Calculated properties

compound  symmetry  method  result
Mo-Co-Rh compound Mo2Co3Rh3  Pm  DFT-r2SCAN  elastic constant C11 460 GPa; elastic constant C12 126 GPa; elastic constant C13 159 GPa; elastic constant C22 452 GPa; elastic constant C23 169 GPa; elastic constant C33 422 GPa
Y4GaPS2  P2/m  DFT-r2SCAN  elastic constant C46 20.2 GPa
gadolinium hafnium oxide Gd2HfO5  Cmcm  DFT-r2SCAN  elastic constant C11 223 GPa; elastic constant C12 121 GPa; elastic constant C13 87.0 GPa; elastic constant C22 263 GPa; elastic constant C23 94.0 GPa; elastic constant C33 250 GPa
lanthanum indium silicide La4In3Si  Pmm2  DFT-r2SCAN  elastic constant C11 90.1 GPa; elastic constant C12 39.3 GPa; elastic constant C13 29.2 GPa; elastic constant C22 79.3 GPa; elastic constant C23 35.5 GPa; elastic constant C33 98.3 GPa
Na2BeSiO4  P21/c  DFT-r2SCAN  elastic constant C46 9.6 GPa
Pd-Pt-Ag compound Pd5Pt2Ag2  P-1  DFT-r2SCAN  elastic constant C45 2.9 GPa; elastic constant C46 -22.3 GPa; elastic constant C56 -0.3 GPa
Cr-Fe-Rh-Ga compound CrFeRh4Ga2  P4/mmm  DFT-r2SCAN  elastic constant C11 367 GPa; elastic constant C12 111 GPa; elastic constant C13 170 GPa; elastic constant C33 306 GPa; elastic constant C44 127 GPa; elastic constant C66 68.3 GPa
manganese ruthenium iridium germanide MnRuIrGe  F-43m  DFT-r2SCAN  elastic constant C11 363 GPa; elastic constant C12 177 GPa; elastic constant C44 115 GPa
C10H8I2N2O2Pb  C2/c  r2SCAN+rVV10  elastic constant C11 27.1 GPa; elastic constant C12 7.0 GPa; elastic constant C13 12.5 GPa; elastic constant C22 19.0 GPa; elastic constant C23 7.6 GPa; elastic constant C33 25.0 GPa
Mg-Ti compound Mg5Ti  Pmma  DFT-r2SCAN  elastic constant C11 103 GPa; elastic constant C12 -6.5 GPa; elastic constant C13 43.6 GPa; elastic constant C22 103 GPa; elastic constant C23 42.0 GPa; elastic constant C33 54.3 GPa
Ca2Co2GaC  Immm  DFT-r2SCAN  elastic constant C11 160 GPa; elastic constant C12 78.5 GPa; elastic constant C13 29.2 GPa; elastic constant C22 217 GPa; elastic constant C23 18.4 GPa; elastic constant C33 117 GPa
cesium oxide Cs7O  P-6m2  DFT-r2SCAN  elastic constant C11 3.1 GPa; elastic constant C12 1.5 GPa; elastic constant C13 1.4 GPa; elastic constant C33 3.2 GPa; elastic constant C44 0.7 GPa
La5P4S  I4/mmm  r2SCAN+rVV10  elastic constant C11 140 GPa; elastic constant C12 70.5 GPa; elastic constant C13 29.0 GPa; elastic constant C33 184 GPa; elastic constant C44 34.4 GPa; elastic constant C66 78.0 GPa
lanthanum fluoride molybdate (LaMoO4F)  P21/c  DFT-r2SCAN  elastic constant C11 101 GPa; elastic constant C12 58.5 GPa; elastic constant C13 53.5 GPa; elastic constant C22 108 GPa; elastic constant C23 43.3 GPa; elastic constant C33 119 GPa
calcium cobalt oxide Ca3Co2O6  C2/c  r2SCAN+U  elastic constant C44 69.9 GPa; elastic constant C55 104 GPa; elastic constant C66 60.5 GPa; elastic constant C15 31.9 GPa; elastic constant C25 -16.1 GPa; elastic constant C35 -2.2 GPa
Ti-Nb-Mo compound TiNb3Mo  Cm  DFT-r2SCAN  elastic constant C44 55.8 GPa; elastic constant C55 60.5 GPa; elastic constant C66 35.6 GPa; elastic constant C15 5.0 GPa; elastic constant C25 -14.0 GPa; elastic constant C35 6.7 GPa
Mn2S3  R-3  DFT-r2SCAN  elastic constant C15 0.6 GPa
PbS  P63mc  r2SCAN+rVV10  elastic constant C11 66.9 GPa; elastic constant C12 34.1 GPa; elastic constant C13 24.7 GPa; elastic constant C33 49.4 GPa; elastic constant C44 25.7 GPa
ordered In0.5Al0.5S  I4/mcm  DFT-r2SCAN  elastic constant C11 72.3 GPa; elastic constant C12 23.6 GPa; elastic constant C13 12.7 GPa; elastic constant C33 132 GPa; elastic constant C44 27.9 GPa; elastic constant C66 17.2 GPa
Sc-Ru-Au compound Sc6Ru5Au  Immm  DFT-r2SCAN  elastic constant C11 226 GPa; elastic constant C12 96.3 GPa; elastic constant C13 118 GPa; elastic constant C22 241 GPa; elastic constant C23 98.4 GPa; elastic constant C33 229 GPa
Ca2N2F  C2/c  DFT-r2SCAN  elastic constant C11 102 GPa; elastic constant C12 50.4 GPa; elastic constant C13 50.0 GPa; elastic constant C22 102 GPa; elastic constant C23 48.3 GPa; elastic constant C33 161 GPa
C16H14N2O4  P-1  r2SCAN+rVV10  elastic constant C24 -22.7 GPa; elastic constant C25 18.5 GPa; elastic constant C26 -32.7 GPa; elastic constant C34 -4.6 GPa; elastic constant C35 2.2 GPa; elastic constant C36 -7.1 GPa
potassium platinum sulfide K2PtS2  Immm  DFT-r2SCAN  elastic constant C11 137 GPa; elastic constant C12 29.0 GPa; elastic constant C13 16.7 GPa; elastic constant C22 62.5 GPa; elastic constant C23 16.7 GPa; elastic constant C33 62.7 GPa
Mg-Ni-Cu compound Mg2NiCu5  P4/mmm  DFT-r2SCAN  elastic constant C11 144 GPa; elastic constant C12 101 GPa; elastic constant C13 107 GPa; elastic constant C33 145 GPa; elastic constant C44 77.7 GPa; elastic constant C66 73.3 GPa